We ran rev-vdW-DF2 on Pd2InMg [Fm-3m] and found that its average volume per atom is 17 Å³ per atom.